Calculated properties

With HSE06, we obtain for a normal near-interfacial Si-Si bond (S added) in SiO2-on-Si(001) model 2 (d_int = 1.9 Å (in Si, from interface #1)) (remark: one site in one model; the passivant doesn't stay bonded at the defect; the defect moves or rebonds away from this site; not checked against measurements) a passivation reaction energy (negative if exothermic) exchanging atoms with orthorhombic S8 (Fermi level at mid-gap of Si) of -0.39 eV and a passivation reaction energy (negative if exothermic) from H2S, releasing H2 (Fermi level at mid-gap of Si) of 0.04 eV.
Calculations on an O vacancy with added S near the interface of amorphous SiO2 on amorphous InGaZnO4 (1.3 Å into the amorphous InGaZnO4 from interface 1) with HSE06 (remark: one site in one model; a lower structure may be missing; includes a wider rearrangement of the stack; not checked against measurements) yield a passivation reaction energy (negative if exothermic) exchanging atoms with orthorhombic S8 (Fermi level at mid-gap of amorphous InGaZnO4) of -0.04 eV and a H2S passivation energy with H2 as by-product, negative when exothermic, Fermi level mid-gap in amorphous InGaZnO4 of 0.38 eV.
With r2SCAN, we obtain for S-decorated O vacancy near the interface of amorphous Al2O3 on amorphous InGa3Zn2O8 (d_int = 0.3 Å (in a-InGa3Zn2O8, from interface #1)) (remark: one site in one model; includes a wider rearrangement of the stack; a lower structure may be missing; not checked against measurements) a passivation reaction energy (negative if exothermic) exchanging atoms with orthorhombic S8 (Fermi level at mid-gap of amorphous InGa3Zn2O8) of 0.86 eV and a H2S passivation energy with H2 as by-product, negative when exothermic, Fermi level mid-gap in amorphous InGa3Zn2O8 of 1.14 eV.
With HISS, we obtain for an O vacancy with added S near the interface of amorphous Al2O3 on amorphous In3GaZn2O8 (0.4 Å into the amorphous Al2O3 from interface 1) (remark: one site in one model; a lower structure may be missing; the passivant doesn't stay bonded at the defect; its depth differs with its charge; not checked against measurements) a passivation reaction energy (negative if exothermic) exchanging atoms with orthorhombic S8 (Fermi level at mid-gap of amorphous In3GaZn2O8) of 1.18 eV and a H2S passivation energy with H2 as by-product, negative when exothermic, Fermi level mid-gap in amorphous In3GaZn2O8 of 1.68 eV.